Relaxed structures from a DFT study of interstitial Mg at the threading mixed (a+c) dislocation in AlN (P63mc)

They can include metastable forms and reference structures, such as a clean host or a free molecule. Learned potentials proposed many of the starting structures, and made any amorphous part.

The defect in the dipole's cell (Al336MgN336, charge -2), relaxed in r2SCAN:
673
Lattice="18.421 -18.8895 1.8583 18.7425 18.8895 -2.6399 0 0 9.9566" pbc="T T T"
N 21.329 8.986 -1.507
N 22.923 11.655 -1.513
Al 27.489 7.229 -1.401
N 16.775 11.741 -1.397
N 19.875 11.698 -1.374
Al 25.947 9.851 -1.253
Al 13.539 9.945 -1.164
N 21.636 14.377 -1.224
Al 26.066 4.573 -1.061
Al 24.438 7.206 -1.078
N 18.62 14.426 -1.145
N 15.633 14.498 -1.11
Al 15.119 7.203 -0.998
Al 22.887 9.872 -0.978
Al 24.484 12.521 -0.989
Al 23.025 4.527 -0.863
Al 18.261 7.22 -0.877
Al 21.369 7.206 -0.906
Al 16.671 9.926 -0.907
Al 19.801 9.899 -0.859
N 20.455 17.111 -0.898
Al 27.877 2.007 -0.818
Al 16.827 4.522 -0.807
Al 19.947 4.526 -0.784
Al 21.439 12.574 -0.775
Al 15.194 12.673 -0.828
N 17.392 17.182 -0.826
Al 24.806 1.866 -0.73
Al 18.345 12.611 -0.72
Al 34.53 1.029 -0.551
Al 31.381 1.228 -0.637
Al 18.657 1.829 -0.605
Al 21.737 1.828 -0.645
Al 20.168 15.294 -0.492
Al 17.148 15.345 -0.423
N 31.877 4.679 -0.269
Al 18.969 18.027 -0.178
Al 9.448 0.463 -0.067
Al 33.409 3.702 -0.053
N 7.093 4.409 -0.017
Al 6.57 0.785 0.075
Al 3.52 0.875 0.104
Al 13.173 -3.678 0.237
N 28.99 4.63 0.339
N 8.823 7.074 0.27
Al 5.434 3.541 0.4
N 10.388 9.861 0.377
N 10.377 4.265 0.472
N 27.444 7.245 0.479
Al 8.623 3.44 0.601
N 11.965 7.103 0.635
N 25.908 9.879 0.632
Al 11.769 -6.376 0.721
Mg 30.401 -6.18 0.681
N 8.742 -4.67 0.656
Al 7.186 6.204 0.683
N 7.191 -7.28 0.814
Al 30.56 3.848 0.764
N 26.053 4.556 0.821
N 24.419 7.211 0.809
N 13.573 9.869 0.759
Al 29.021 6.386 0.9
N 15.142 7.17 0.915
N 22.865 9.89 0.915
N 24.434 12.562 0.899
Al 10.259 -9.028 0.991
N 31.11 -4.239 1.027
Al 10.29 -3.869 1.022
N 13.671 4.41 0.954
N 23.032 4.517 1.03
Al 10.362 6.129 1.024
N 18.275 7.211 1.028
N 21.368 7.206 0.99
N 16.688 9.924 1.007
N 19.797 9.909 1.041
N 32.774 -1.499 1.114
N 27.921 1.941 1.073
N 16.849 4.494 1.101
N 19.963 4.513 1.117
Al 27.478 8.997 1.055
N 21.406 12.603 1.123
N 15.217 12.682 1.091
Al 8.758 -6.418 1.224
N 5.864 -4.579 1.2
N 24.827 1.842 1.169
Al 11.944 8.974 1.16
N 18.333 12.633 1.187
N 29.565 -0.577 1.294
N 31.403 1.39 1.258
N 12.492 1.619 1.321
N 15.588 1.77 1.299
N 18.675 1.809 1.296
N 21.754 1.814 1.254
Al 25.986 6.338 1.307
N 23.531 -0.885 1.427
N 26.575 -0.792 1.377
N 34.533 1.074 1.352
Al 27.626 3.729 1.374
Al 13.555 6.264 1.408
Al 24.418 8.981 1.386
Al 13.627 11.683 1.4
N 20.1 15.337 1.405
Al 32.631 -3.357 1.461
N 7.816 -1.969 1.518
N 17.402 -0.908 1.542
N 20.47 -0.895 1.48
Al 12.148 3.452 1.53
Al 22.928 6.309 1.541
Al 15.101 8.999 1.479
N 17.048 15.385 1.474
N 25.301 -3.59 1.631
N 28.292 -3.414 1.576
N 4.768 -1.832 1.646
N 11.312 -1.332 1.631
N 14.331 -0.987 1.626
Al 24.603 3.64 1.611
Al 16.719 6.314 1.6
Al 19.839 6.318 1.636
Al 18.233 9.018 1.611
Al 21.342 8.992 1.576
Al 22.933 11.65 1.577
N 22.325 -14.389 1.723
N 19.188 -3.605 1.712
N 22.247 -3.609 1.65
Al 15.31 3.592 1.706
Al 21.536 3.618 1.727
Al 16.729 11.735 1.672
Al 19.858 11.69 1.705
N 18.917 18.071 1.717
N 19.213 -14.333 1.755
N 20.896 -6.317 1.828
N 24.006 -6.33 1.824
Al 7.417 -3.75 1.757
N 16.144 -3.627 1.847
Al 34.355 -0.748 1.778
Al 31.325 -0.564 1.824
N 9.418 0.491 1.795
Al 26.43 1.007 1.807
Al 18.439 3.621 1.76
N 33.386 3.786 1.819
N 16.153 -14.271 1.921
N 20.921 -11.689 1.868
N 24.065 -11.745 1.91
N 19.409 -8.995 1.942
N 22.521 -9.029 1.893
N 17.816 -6.305 1.941
N 27.172 -6.303 1.943
Al 20.252 0.915 1.934
Al 23.337 0.924 1.874
Al 29.541 1.292 1.868
Al 18.542 14.398 1.944
Al 21.601 14.358 1.865
Al 18.87 -17.962 2.015
N 17.827 -11.647 1.983
N 25.664 -9.05 1.99
Al 4.449 -3.641 2.028
Al 28.199 -1.658 2
N 6.577 0.822 1.965
Al 14.114 0.844 2
N 3.537 0.904 2.002
Al 17.174 0.908 1.969
Al 15.412 14.481 1.956
N 16.332 -8.979 2.131
N 13.143 -3.755 2.102
Al 22.046 -1.795 2.109
Al 25.126 -1.767 2.059
Al 33.028 2.002 2.083
Al 20.738 -15.291 2.243
N 14.766 -6.34 2.183
Al 18.977 -1.795 2.17
Al 11.176 0.531 2.176
Al 17.348 17.141 2.249
Al 20.415 17.084 2.178
Al 17.671 -15.245 2.339
N 14.767 -11.607 2.266
Al 20.752 -4.507 2.322
Al 23.827 -4.505 2.291
Al 26.955 -4.431 2.286
Al 15.922 -1.817 2.267
Al 9.489 -1.47 2.342
Al 6.371 -1.011 2.307
N 5.453 3.571 2.307
Al 22.466 -12.617 2.421
Al 22.468 -7.218 2.435
Al 17.706 -4.504 2.429
Al 12.889 -1.966 2.396
Al 3.288 -0.916 2.39
Al 19.369 -12.579 2.464
Al 20.966 -9.905 2.493
Al 24.085 -9.934 2.514
N 13.264 -8.976 2.459
Al 19.378 -7.202 2.497
Al 25.608 -7.205 2.494
N 8.637 3.442 2.493
N 30.426 3.742 2.534
Al 17.888 -9.882 2.618
N 11.717 -6.345 2.599
Al 14.705 -4.551 2.649
N 7.203 6.21 2.592
Al 16.313 -12.539 2.664
N 11.727 -11.602 2.684
Al 27.229 -9.965 2.689
Al 16.33 -7.204 2.686
Al 8.201 1.605 2.659
Al 5.127 1.747 2.682
Al 2.05 1.808 2.707
Al 28.755 -7.197 2.805
N 30.456 -6.384 2.754
N 10.157 -3.661 2.792
Al 31.965 4.618 2.845
N 28.956 6.365 2.78
Al 14.836 -9.859 2.891
N 10.209 -9 2.871
Al 30.718 -4.466 2.922
N 10.412 6.119 2.947
N 27.428 8.978 2.938
Al 13.294 -7.214 3.018
Al 7.094 4.375 3.047
Al 13.295 -12.489 3.063
N 8.701 -6.362 3.103
Al 11.709 -4.56 3.117
N 11.967 8.954 3.082
N 27.527 3.667 3.241
N 25.931 6.311 3.194
Al 11.789 -9.863 3.281
N 32.4 -3.385 3.32
N 13.585 6.245 3.319
Al 8.787 7.071 3.335
N 24.381 8.967 3.275
N 13.615 11.749 3.295
N 12.137 3.452 3.424
N 22.889 6.288 3.435
N 15.115 9.01 3.391
Al 10.27 -7.255 3.467
N 24.541 3.604 3.502
Al 29.09 4.613 3.456
N 16.717 6.302 3.505
N 19.817 6.302 3.536
N 18.234 9.021 3.514
N 21.326 8.987 3.471
Al 10.322 9.845 3.475
N 22.918 11.657 3.466
N 7.31 -3.662 3.622
N 15.292 3.568 3.613
N 21.49 3.591 3.625
Al 10.415 4.304 3.557
Al 27.488 7.229 3.578
N 19.862 11.704 3.606
N 16.74 11.765 3.585
N 34.287 -0.747 3.658
N 31.327 -0.586 3.699
N 26.39 0.97 3.707
N 18.408 3.596 3.663
Al 11.946 7.137 3.695
Al 25.946 9.851 3.726
Al 8.858 -4.628 3.777
N 20.208 0.883 3.834
N 23.288 0.894 3.775
N 29.516 1.262 3.758
Al 13.509 9.945 3.843
N 18.562 14.429 3.84
N 21.616 14.379 3.756
N 18.884 -17.931 3.916
Al 7.236 -7.264 3.913
N 4.374 -3.591 3.918
N 28.177 -1.676 3.909
N 14.088 0.806 3.894
N 17.139 0.873 3.867
Al 26.067 4.571 3.918
Al 24.437 7.206 3.901
N 15.425 14.562 3.873
N 21.999 -1.825 4.009
N 25.081 -1.792 3.963
N 33.019 2.035 3.963
Al 13.647 4.466 4.016
Al 15.114 7.209 3.984
Al 22.885 9.872 4.001
Al 24.481 12.521 3.991
N 20.752 -15.265 4.145
N 18.931 -1.829 4.068
N 11.156 0.557 4.05
Al 23.027 4.525 4.116
Al 18.259 7.225 4.103
Al 21.368 7.207 4.073
Al 16.661 9.938 4.073
Al 19.797 9.902 4.12
N 20.444 17.111 4.077
N 17.378 17.185 4.147
N 17.675 -15.212 4.233
N 20.707 -4.533 4.219
N 23.78 -4.533 4.193
N 26.855 -4.494 4.195
N 15.878 -1.859 4.162
Al 32.685 -1.697 4.186
N 9.434 -1.37 4.242
N 6.313 -0.956 4.208
Al 24.814 1.856 4.248
Al 27.884 2.001 4.163
Al 16.826 4.524 4.172
Al 19.947 4.527 4.195
Al 21.432 12.574 4.206
Al 15.161 12.703 4.166
N 22.471 -12.6 4.323
N 22.433 -7.234 4.337
Al 5.87 -4.6 4.301
N 17.654 -4.535 4.32
N 12.869 -2.023 4.273
N 3.232 -0.867 4.287
Al 31.388 1.201 4.338
Al 21.739 1.827 4.333
Al 18.33 12.612 4.268
N 19.363 -12.561 4.359
N 20.949 -9.903 4.391
N 24.077 -9.942 4.42
N 19.34 -7.215 4.392
N 25.56 -7.241 4.403
Al 26.588 -0.799 4.449
Al 29.559 -0.569 4.393
Al 34.501 0.991 4.416
Al 12.495 1.693 4.391
Al 15.574 1.806 4.374
Al 18.658 1.83 4.374
N 16.295 -12.514 4.55
N 17.861 -9.877 4.509
N 14.637 -4.589 4.531
Al 23.529 -0.872 4.506
N 8.151 1.668 4.549
Al 20.139 15.296 4.483
Al 17.059 15.355 4.526
Al 17.395 -17.019 4.644
N 27.225 -10.008 4.606
N 16.28 -7.219 4.574
N 29.911 -4.487 4.645
Al 7.759 -2.042 4.619
Al 17.392 -0.883 4.621
Al 20.459 -0.879 4.559
N 5.087 1.794 4.58
N 2.007 1.851 4.606
N 28.643 -7.288 4.685
Al 22.24 -3.594 4.731
Al 25.309 -3.57 4.708
Al 28.351 -3.477 4.664
Al 4.731 -1.862 4.726
Al 11.286 -1.207 4.729
Al 14.321 -0.942 4.703
N 31.883 4.677 4.711
Al 19.248 -14.367 4.839
Al 22.345 -14.416 4.799
N 14.794 -9.862 4.775
Al 19.182 -3.589 4.794
Al 18.96 18.025 4.799
N 13.254 -12.491 4.94
Al 20.937 -11.7 4.948
N 13.233 -7.241 4.901
Al 20.892 -6.305 4.906
Al 23.986 -6.313 4.894
Al 16.147 -3.601 4.934
Al 9.447 0.463 4.911
Al 33.41 3.691 4.924
Al 16.209 -14.311 5.013
Al 24.061 -11.752 4.979
Al 19.423 -8.992 5.024
Al 22.519 -9.022 4.969
Al 17.824 -6.293 5.025
Al 27.092 -6.269 5.008
N 11.62 -4.639 4.983
N 7.093 4.411 4.962
Al 17.863 -11.661 5.071
Al 25.645 -9.04 5.055
Al 30.257 -6.323 5.118
Al 6.568 0.786 5.054
Al 3.516 0.875 5.083
N 11.74 -9.882 5.161
Al 16.361 -8.978 5.221
Al 13.172 -3.678 5.216
N 10.21 -7.286 5.346
Al 14.788 -6.321 5.278
N 28.992 4.629 5.317
N 8.821 7.081 5.253
Al 14.823 -11.628 5.36
Al 5.433 3.542 5.379
N 10.375 9.873 5.375
N 10.377 4.268 5.452
N 27.444 7.244 5.457
Al 13.308 -8.99 5.554
N 8.738 -4.67 5.635
Al 8.623 3.443 5.581
N 11.964 7.116 5.612
N 25.907 9.879 5.61
Al 11.768 -6.377 5.699
Al 30.563 3.843 5.736
Al 7.186 6.207 5.665
N 13.521 9.958 5.748
Al 11.786 -11.631 5.783
N 7.188 -7.28 5.793
N 26.052 4.558 5.799
N 24.418 7.211 5.788
N 13.671 4.418 5.932
Al 29.022 6.385 5.878
N 15.127 7.199 5.893
N 22.863 9.889 5.893
N 24.434 12.561 5.877
Al 10.259 -9.028 5.969
Al 10.287 -3.871 6
N 23.031 4.517 6.007
Al 10.362 6.135 6.002
N 18.269 7.218 6.006
N 21.366 7.207 5.968
Al 27.478 8.997 6.033
N 16.675 9.94 5.979
N 19.793 9.91 6.019
N 32.743 -1.529 6.094
N 24.826 1.842 6.144
N 27.922 1.945 6.053
N 16.844 4.503 6.078
N 19.961 4.516 6.094
Al 11.929 8.993 6.149
N 21.404 12.602 6.102
N 15.194 12.739 6.07
Al 8.756 -6.418 6.203
N 5.857 -4.578 6.18
N 31.401 1.392 6.232
N 21.753 1.815 6.232
N 18.323 12.635 6.17
N 26.572 -0.797 6.337
N 29.553 -0.562 6.277
N 34.522 1.077 6.317
N 12.492 1.621 6.299
N 15.588 1.773 6.277
N 18.674 1.812 6.274
Al 25.986 6.339 6.286
Al 13.493 11.845 6.344
N 23.53 -0.882 6.403
Al 27.626 3.733 6.352
Al 13.552 6.274 6.388
Al 24.417 8.981 6.365
N 20.117 15.34 6.377
N 17.094 15.407 6.42
N 17.349 -16.984 6.538
N 7.814 -1.969 6.496
N 17.402 -0.907 6.52
N 20.469 -0.894 6.458
Al 12.149 3.455 6.507
Al 22.926 6.31 6.519
Al 15.074 9.044 6.454
Al 30.028 -4.227 6.608
N 22.249 -3.606 6.63
N 25.311 -3.576 6.611
N 28.3 -3.408 6.557
N 4.763 -1.832 6.624
N 11.313 -1.33 6.61
N 14.331 -0.986 6.604
Al 24.602 3.641 6.588
Al 16.709 6.327 6.576
Al 19.835 6.321 6.613
Al 18.223 9.025 6.588
Al 21.339 8.993 6.554
Al 22.933 11.649 6.555
N 22.324 -14.389 6.702
N 19.21 -14.337 6.734
Al 7.412 -3.75 6.736
N 19.188 -3.604 6.691
Al 32.395 -3.313 6.65
Al 34.338 -0.749 6.723
Al 15.309 3.596 6.684
Al 18.436 3.625 6.737
Al 21.534 3.62 6.704
Al 16.702 11.741 6.654
Al 19.853 11.689 6.686
N 18.937 18.076 6.696
N 20.92 -11.69 6.847
N 20.893 -6.316 6.806
N 23.997 -6.326 6.8
N 16.145 -3.626 6.825
Al 31.313 -0.564 6.794
N 9.417 0.492 6.774
Al 26.428 1.008 6.776
Al 29.545 1.31 6.85
N 33.386 3.784 6.798
Al 21.61 14.358 6.841
N 16.151 -14.275 6.898
N 24.065 -11.745 6.888
N 19.409 -8.995 6.921
N 22.519 -9.028 6.872
N 17.815 -6.305 6.919
N 27.119 -6.267 6.908
N 6.575 0.823 6.943
Al 17.174 0.909 6.947
Al 20.251 0.917 6.912
Al 23.336 0.927 6.851
Al 18.567 14.406 6.911
Al 18.86 -17.968 6.994
N 17.826 -11.648 6.962
N 25.662 -9.044 6.968
Al 4.438 -3.641 7.006
Al 25.12 -1.755 7.041
Al 28.18 -1.614 6.979
Al 14.114 0.846 6.978
N 3.534 0.903 6.98
Al 15.533 14.498 6.968
N 16.332 -8.98 7.11
N 13.144 -3.754 7.08
Al 18.977 -1.794 7.148
Al 22.045 -1.793 7.087
Al 33.027 2 7.063
Al 20.735 -15.293 7.222
N 14.768 -11.608 7.244
N 14.766 -6.34 7.161
N 30.3 -6.159 7.158
Al 15.922 -1.817 7.245
Al 11.175 0.532 7.155
Al 20.428 17.084 7.156
Al 17.375 17.152 7.223
Al 17.666 -15.255 7.315
Al 20.753 -4.506 7.301
Al 23.83 -4.5 7.268
Al 26.926 -4.425 7.29
Al 9.489 -1.469 7.32
Al 6.368 -1.011 7.285
N 5.454 3.573 7.286
Al 19.367 -12.581 7.442
Al 22.466 -12.617 7.4
N 13.264 -8.976 7.437
Al 22.465 -7.216 7.415
Al 17.706 -4.503 7.407
Al 12.889 -1.965 7.374
Al 3.283 -0.917 7.367
Al 20.965 -9.905 7.471
Al 24.085 -9.932 7.492
Al 19.377 -7.202 7.476
Al 25.596 -7.2 7.479
N 8.637 3.444 7.471
N 30.426 3.739 7.507
Al 16.312 -12.543 7.642
Al 17.888 -9.883 7.597
N 11.717 -6.346 7.577
Al 14.705 -4.551 7.627
Al 8.201 1.606 7.637
N 7.208 6.218 7.572
N 11.728 -11.603 7.662
Al 27.225 -9.953 7.685
Al 16.33 -7.204 7.665
Al 28.764 -7.104 7.698
Al 5.125 1.748 7.66
Al 2.048 1.808 7.685
N 10.209 -9 7.85
N 10.159 -3.661 7.769
Al 31.964 4.617 7.82
N 28.958 6.364 7.758
Al 14.836 -9.859 7.869
N 10.415 6.124 7.924
N 27.43 8.978 7.916
Al 13.297 -12.491 8.041
Al 13.294 -7.215 7.997
Al 7.096 4.379 8.026
N 8.701 -6.363 8.081
Al 11.71 -4.56 8.095
N 11.977 8.96 8.062
N 27.527 3.672 8.218
N 25.932 6.312 8.172
Al 11.789 -9.864 8.259
N 13.585 6.245 8.299
Al 8.796 7.086 8.312
N 24.383 8.967 8.253
N 13.699 11.728 8.254
Al 10.27 -7.256 8.446
N 12.137 3.453 8.401
Al 29.092 4.613 8.434
N 22.889 6.289 8.413
N 15.135 8.993 8.358
Al 10.356 9.927 8.412
N 24.538 3.61 8.479
Al 10.415 4.307 8.534
N 16.72 6.297 8.48
N 19.819 6.3 8.513
N 18.242 9.012 8.491
N 7.313 -3.663 8.599
N 32.575 -3.237 8.552
N 34.357 -0.679 8.614
N 15.292 3.568 8.591
N 18.408 3.594 8.64
N 21.489 3.591 8.603
N 31.341 -0.558 8.676
N 26.374 0.991 8.677
N 29.519 1.281 8.74
Al 11.946 7.144 8.673
Al 8.86 -4.629 8.754
N 17.138 0.873 8.845
N 20.206 0.883 8.812
N 23.284 0.896 8.753
N 18.88 -17.932 8.895
Al 7.236 -7.265 8.891
N 4.38 -3.592 8.894
N 25.075 -1.783 8.945
N 28.12 -1.581 8.864
N 14.087 0.806 8.872
N 33.026 2.044 8.949
N 18.931 -1.829 9.046
N 21.997 -1.825 8.987
N 11.157 0.557 9.028
Al 13.646 4.466 8.993
N 20.751 -15.265 9.123
N 15.878 -1.859 9.14
N 17.673 -15.213 9.208
N 20.713 -4.533 9.197
N 23.797 -4.529 9.168
N 26.909 -4.465 9.182
Al 30.886 -3.727 9.236
Al 32.801 -1.513 9.198
N 9.435 -1.37 9.219
N 6.316 -0.956 9.186
N 19.363 -12.56 9.337
N 22.473 -12.598 9.301
N 22.442 -7.23 9.317
Al 5.874 -4.601 9.278
N 17.657 -4.535 9.298
N 12.87 -2.023 9.251
N 3.24 -0.867 9.265
N 20.952 -9.901 9.369
N 24.084 -9.935 9.399
N 19.343 -7.214 9.37
N 25.581 -7.224 9.389
Al 26.558 -0.76 9.444
Al 29.553 -0.554 9.369
Al 12.495 1.694 9.37
Al 15.574 1.805 9.352
N 16.295 -12.514 9.528
N 17.862 -9.876 9.487
N 14.638 -4.589 9.509
Al 20.458 -0.88 9.538
Al 23.522 -0.87 9.487
N 8.153 1.668 9.527
Al 17.388 -17.021 9.616
N 27.24 -9.981 9.595
N 16.282 -7.219 9.552
N 28.735 -7.182 9.598
Al 7.761 -2.043 9.596
Al 17.392 -0.884 9.599
N 5.089 1.794 9.558
N 2.013 1.854 9.583
Al 22.249 -3.595 9.708
Al 25.328 -3.565 9.696
Al 28.363 -3.35 9.675
Al 4.736 -1.863 9.703
Al 11.287 -1.207 9.706
Al 14.321 -0.942 9.681
Al 19.247 -14.367 9.816
Al 22.345 -14.414 9.777
N 14.795 -9.862 9.754
Al 19.185 -3.589 9.772
N 13.254 -12.492 9.918
Al 20.938 -11.699 9.926
Al 22.522 -9.019 9.947
N 13.233 -7.241 9.879
Al 20.896 -6.304 9.884
Al 23.998 -6.307 9.875
Al 16.149 -3.601 9.912
Al 16.209 -14.312 9.991
Al 17.864 -11.661 10.048
Al 24.064 -11.747 9.958
Al 19.425 -8.991 10.002
Al 25.653 -9.028 10.037
Al 17.826 -6.293 10.003
Al 27.153 -6.261 9.978
N 11.622 -4.639 9.961
N 11.741 -9.882 10.139
Al 16.362 -8.978 10.199
Al 14.824 -11.629 10.338
N 10.211 -7.286 10.324
Al 14.789 -6.321 10.256
Al 13.309 -8.99 10.532
Al 11.787 -11.631 10.761
N 17.366 -16.967 11.514
